pristine iridium (111) substrate, O atom (bonded to C, and to Ir of the surface) of intact adsorbed CF3COOH, coverage 0.98 per nm² | PBEsol ΔSCF on r2SCAN+rVV10 geometries (remark: its lab check passed, but had no case like this) | O 1s BE (vs. EF, one-point calibration to experiment) 530.47 eV
an isolated pair of neutral Rb and Ir atoms, lowest electronic state found, relative to the separate atoms | scalar-relativistic r2SCAN (remark: not checked against measurements) | pair potential V(r) at r = 0.8 Å 608.2 eV | pair potential V(r) at r = 0.9 Å 371.5 eV | pair potential V(r) at r = 1 Å 228.6 eV
Ru(0001) with 8.9 F/nm² on the terrace, etch step *RuF4 + *F → RuF5(g) (the Ru is an adatom, and takes F from the terrace), 1.01 nm² cell | RPBE//r2SCAN+rVV10 (remark: not checked against measurements; its electronic state is in doubt; the open-shell product is less sure) | energy to desorb the gaseous product from its lowest-energy adsorbed form found 1.22 eV
D513 Cu2Al3(11-20) with one adsorbed Cl atom per cell, 142 Å² surface cell | r2SCAN | mean Al-Cl bond length at the interface with the substrate, added-atom bonds only 2.38 Å
clean Si(111)-2×2 with adatoms, reaction SiH2Cl2(g) → SiH2Cl* + Cl* (dissociative adsorption; SiH2Cl goes to the Si rest atom and Cl to the Si adatom) at an adatom and the nearest rest atom (bare Si and bare Si), 1.54 nm² cell | transition-state theory on HSE06-D3(BJ)//r2SCAN+rVV10 (remark: r2SCAN+rVV10 missed its lab check on barriers) | log₁₀ of the rate of crossing the barrier from the gas, per free site, in s⁻¹, at p = 1 Torr and T = 400 °C 2.7 | log₁₀ of the rate of crossing the barrier from the gas, per free site, in s⁻¹, at p = 1 Torr and T = 600 °C 2.5 | log₁₀ of the rate of crossing the barrier from the gas, per free site, in s⁻¹, at p = 1 Torr and T = 800 °C 2.4 | log₁₀ of the rate of crossing the barrier from the gas, per free site, in s⁻¹, at p = 1 Torr and T = 1000 °C 2.3 | log10 k_ads→TS (k in s⁻¹) at 400 °C 9.7 | log10 k_ads→TS (k in s⁻¹) at 600 °C 10.1
amorphous Ga2O3, Ga atom (bonded to 4 O; to 5 O without the defect; 3.53 Å from the defect) at an O vacancy holding one H (charge -1; as H on metal; the missing O was bonded to 3 Ga; nearest metals Ga at 1.5 Å, Ga at 1.7 Å, Ga at 2.2 Å, Ga at 2.9 Å and Ga at 3.4 Å) | HSE06 on r2SCAN geometries (remark: such values missed their lab check; a learned potential made the glass; metals trap two of the electrons, and in HSE06 such forms are almost never as stable as charge +1; includes a lasting rearrangement of the glass) | nuclear quadrupole coupling constant C_Q of ⁷¹Ga -11.5 MHz
interstitial hydrogen in amorphous InGaZnO4 | HSE06 (relaxed in HSE06) (remark: a learned potential made the glass; not checked against measurements; leaves out levels buried in the valence band; some of its traps are shallow in r2SCAN, and may ionise in a larger cell) | standard deviation over sites of the filled Kohn-Sham defect level (charge -1, as a hydroxyl beside two trapped electrons) 0.41 eV
wurtzite AlN co-doped with Be (12.5% of cation sites) and Ti (12.5% of cation sites), stress-free, one quasi-random Al36Be6Ti6N48 cell, single domain | r2SCAN+rVV10 (remark: this method missed its lab check) | piezoelectric charge constant d33 10.7 pm/V | piezoelectric charge constant d31 -3.7 pm/V | piezoelectric charge constant d15 -1.5 pm/V | effective d33,f of a film clamped by its substrate, along c 7.51 pm/V
unsupported 6-cation-layer ZrO2 (-111) slab cleaved from the monoclinic P21/c phase, bare, doped with 1 Al for Zr and 1 interstitial H per 44 Å² cell, dopants in the outermost cation layer | r2SCAN on r2SCAN+rVV10 geometries (remark: the same calculation in r2SCAN+rVV10 missed its lab check) | segregation energy relative to the film center (negative = favorable) -1.222 eV per Al
adsorbate-free Si0.25Ge0.75(001)-(2×1), reaction SiH3CH3(g) → SiH2CH3* + H* (dissociative adsorption) at the two atoms of one dimer (bare Si and bare Si), 2.51 nm² cell | r2SCAN+rVV10 (remark: one random arrangement of the alloy) | new Si-Si bond length in the product 2.34 Å | formed H-Si bond length in the final state (FS) 1.49 Å
amorphous 1:1:2 indium-gallium-zinc oxide, O atom (bonded to 1 In, 1 Ga and 1 Zn; 2.69 Å from the defect) at interstitial H (charge +1; as a hydroxyl; nearest metals Zn at 2.3 Å, Zn at 2.5 Å, Ga at 2.5 Å, In at 2.9 Å and Ga at 3.0 Å) | r2SCAN (remark: not checked against measurements; a learned potential made the glass; without the cell's charged background, about 0.2 eV higher per unit of positive charge; with the core hole its sign may differ) | initial-state contribution to the O 1s binding energy shift from the average over O atoms in the defect-free film -0.11 eV | ΔEB(O 1s, initial state) with respect to the same site in the defect-free cell 0.15 eV
RuAl (space group No. 221), in tension along [100], other stresses relaxed | r2SCAN | transverse strain ε_[010] under an applied tensile strain of 15% -4.0 % | transverse strain ε_[010] under an applied tensile strain of 16.4% -4.4 % | transverse strain ε_[010] under an applied tensile strain of 17.5% -4.7 % | transverse strain ε_[010] under an applied tensile strain of 18.1% -5.0 % | transverse strain ε_[010] under an applied tensile strain of 18.8% -5.2 % | transverse strain ε_[010] under an applied tensile strain of 20% -5.8 %
gas-phase ion-pair formation e⁻ + GaMe2Ph → GaMePh⁺ + CH3⁻ + e⁻ | PBE0-D3(BJ)//ωB97X-D3(BJ) (remark: not checked against measurements) | thermodynamic threshold energy at 0 K 9.05 eV
a-SiO2 (4.1 OH/nm²), reaction O-H* + AlMe2(OiPr) → O-AlMe2* + iPrOH (AlMe2(OiPr) = isopropoxodimethylaluminium) at a full inhibitor layer of acetic acid (bound by AcOH + OH* → C2H3O2* + H2O; 3.4 per nm²), 1.45 nm² cell, gas at 10 Pa | transition-state theory on r2SCAN+rVV10 (remark: not checked against measurements; one patch of a glass that a learned potential made; the slab has a lower form; with estimated vibrations) | activation energy of the reaction from the adsorbed state, from the local Arrhenius slope at 250 °C 0.92 eV | log₁₀ of the Arrhenius prefactor for the surface reaction starting from the adsorbed state, in s⁻¹, at 250 °C 13.1 | log10[k(250 °C)/s⁻¹] for the adsorbed precursor state reacting 4.2 | base-10 logarithm of the reverse rate coefficient in s⁻¹ at 250 °C 5.6 | Arrhenius activation energy for desorption of the gaseous product at 250 °C 0.43 eV | log10 A (s⁻¹) for desorption of the gaseous product at 250 °C 17.0
(100) ScF3 at the fivefold site, reaction Sc* + 3 F* + 3 Si(CH3)3(OCH3)(g) → Sc vacancy + Sc(OCH3)3(g) + 3 SiF(CH3)3(g) at a top Sc atom (originally bonded to 5 F), 1.62 nm² cell | r2SCAN+rVV10 (remark: this method missed its lab check on which materials etch; the vacancy's form may be peculiar to r2SCAN+rVV10) | overall energy of reaction per atom etched 5.39 eV
TaBr5/AlCl3/H2 thermal ALD of Al3Ta (dosed in that order) on Al-terminated Al3Ta(110), doses: 10 Pa for 2 s then 100 Pa for 10 s then 100 Pa for 10 s, with 5 s purges | a mean-field microkinetic model on RPBE//rev-vdW-DF2 (worse than guessing on published processes) (remark: this model missed its lab check; saturation is unsure, as dense layers rebuild the surface; etching; that may be false, as this functional puts deposition too far uphill; etching may be this functional's error) | net areal density of Al atoms added per cycle at 400 °C -0.49 atoms/nm² | net areal density of Ta atoms added per cycle at 400 °C -0.16 atoms/nm²